We ran DFT (PBE) on K3LuCl6 in No. 163 and found that its net moment is 0.0 μB per atom. We ran DFT (PBE) on MnGa4N5 in No. 82 and found that its largest atomic moment is 3.08 μB, its magnetisation is 0.39 T, its size of the spin polarisation at Fermi level is 100 % and its lead of parallel spins over the best other order is 34 meV per magnetic atom. We ran RPBE on KAlSi3O8 in No. 143 (compare: structure) and found that its volume in RPBE is 16.08 Å³ per atom and its formation energy in RPBE is -2.646 eV per atom. Measurements on KAlSi3O8 (sanidine, C2/m) find a formation enthalpy of -3965.6 kJ/mol (298.15 K). We ran r2SCAN+U on FeSn(BO3)2 in No. 148 and found that its largest atomic moment is 3.52 μB, its magnetisation is 0.00 T and its lead of parallel spins over the best other order is 0.0 meV per magnetic atom. When BaIrF6 in R-3 is calculated with DFT (r2SCAN), the energy of formation is -2.7 eV per atom. We ran HSE06 with spin-orbit coupling on CuAlGeS4 in No. 74 and found that its excess of the least direct gap over the band gap by HSE06 with spin-orbit coupling is 0.08 eV and its narrowing of HSE06's band gap by spin-orbit coupling is 0.00 eV. When KAg3O2 in No. 72 is calculated with DFT (r2SCAN), the energy of formation is -0.5 eV per atom. When Si2(CN2)N2 in Pc (no spin) is calculated with DFT (r2SCAN), the density is 2.29 g/cm³ and the cohesive energy is 5.93 eV/atom.